Computed values

According to PBE, LaZn2 (P6/mmm) has a net moment of 0.00 μB per atom. According to r²SCAN+U+rVV10, zinc-blende cobaltous oxide has a largest atomic moment of 2.43 μB, a magnetisation of 0.00 T and a lead of parallel spins over the best other order of -95 meV per magnetic atom. Experimentally, CoO (Fm-3m) has an ordered moment of 3.8 μB (for Co, bulk). At the r²SCAN+rVV10 level, Cs$_2$S$_5$SiTi (P$\bar{1}$) shows an energy of formation of -1.40 eV per atom. At the r²SCAN level, CoLaSi (P4/nmm) shows an energy of formation of -0.64 eV per atom. According to r²SCAN, YBi2O4I (P4/mmm) has an energy of formation of -2.09 eV per atom. At the r²SCAN level, B$_2$Ni$_2$Pa (C2/c) shows a net moment of 0.00 μB per atom. According to r²SCAN, Ca$_2$S$_3$SiY$_2$ (Pmmn) has a volume of 23.9 Å³ per atom. According to HSEsol, AgBS$_2$ (R3) has a volume of 26.2 Å³ per atom.